DFT results

C substituting for Si near the interface of nitrided SiO2 with 4H-SiC(11-20), 6.8 Å into the 4H-SiC from interface 1 / TASK (remark: one site in one model; shallow levels aren't counted) / stable net charge throughout the forbidden gap of the 4H polytype of SiC 0.00 e